With r2SCAN+rVV10, we obtain for a loss peak (mostly the O-H stretch of OH bonded to Hf; the higher in wavenumber of 2 such) in the infrared difference spectrum (after less before, reacting groups only, field normal to the surface, 20 cm-1 line width) of the step Hf-O-H* + SiH(NMe2)3 → Hf-O-SiH(NMe2)2* + HNMe2 (earlier: HfCl4 binds at O-H and loses Cl as HCl, then H2O replaces the grafted group's Cl with OH, releasing HCl (three times)) on α-cristobalite SiO2(101) with 4.9 single silanols per nm² (1.6 nm² cell) (remark: not checked against measurements; the product may have lower forms) a decrease in IR intensity per cell (single-line equivalent, matched by peak height) of 100 km/mol.